Compound, Symmetry, System, Method, Remark, Isotropic ⁹¹Zr hyperfine coupling a [MHz]
HfZrO4, Pc, "N on O's site, polar orthorhombic phase, Hf and Zr in alternate (001) planes, charge +2, spin 1/2, on the O site with 2 Hf and 1 Zr at a mean 2.11 Å, about C1 symmetry, nucleus: Zr with 7 O at 2.02 to 2.45 Å, 3.25 Å from the atom with the most spin", HSE06 hybrid DFT, the isotropic part is numerically unsure by about 3 MHz; the isotropic part lacks core polarization, -13.3
monoclinic ZrO2, P21/c, "vacancy of O next to a vacancy of Zr, charge -3, spin 1/2, on the O site with 3 Zr at a mean 2.09 Å, about C1 symmetry, nucleus: Zr with 7 O at 2.06 to 2.28 Å, 3.39 Å from the atom with the most spin", DD-PBE0 on HSE06 geometries, "hardly checked against measurements for such a metal; much of the isotropic part may be the PAW potential's error; the isotropic part is numerically unsure by about 3 MHz; the orbital term is left out, and may be large; the isotropic part lacks core polarization", -9.86